At the r2SCAN+U level, the (210) surface of brookite TiO2 [Pbca] (on: cation) shows an adsorption energy of H2O on a metal or metalloid ion of -1.20 eV, an adsorption energy of NH3 on a metal or metalloid ion of -1.28 eV and an adsorption energy of H2O on a metal or metalloid ion less that of NH3 of 0.09 eV.